Simulation summary

Q: What does DFT (r2SCAN) give for a Ge dangling bond backed by two Si and one Ge near the interface of SiO2 on relaxed Si0.5Ge0.5(001) (1.4 Å into the Si0.5Ge0.5 from interface 1, total charge 0, reaction: Ge• + H2O → Ge-OH + H) (remark: one path at one site in one model; the released atom ends up bonded, not free; not checked against measurements)?
A: The EIS relative to neutral DB + H2O(g) is -0.03 eV and the final-state energy relative to the isolated neutral dangling bond and gas-phase H2O is 0.70 eV.

Task: estimate the DFT (r2SCAN) result for an As DB with three Ga back bonds near the HfO2/(110) GaAs interface (1.2 Å into the GaAs from interface 2, the lower (110) face of GaAs against HfO2, total charge 0, reaction: As• + H2O → As-OH + H) (remark: one path at one site in one model; the released atom ends up bonded, not free; an end point may not be fully relaxed; the path dips below its start; not checked against measurements).
Answer: EIS relative to neutral DB + H2O(g) -0.65 eV

Q: What does HISS give for a dangling bond on a Ga atom back-bonded to two Sb and one O, near the interface between Al2O3 and GaSb(001) terminated by Ga (0.2 Å into the GaSb from interface 1, the upper cation-terminated (001) face of GaSb against Al2O3, total charge 0, reaction: Ga• + H2O → Ga-OH + H) (remark: one path at one site in one model; the released atom ends up bonded, not free; the reactants have a lower arrangement; not checked against measurements)?
A: The EIS relative to neutral DB + H2O(g) is 0.22 eV.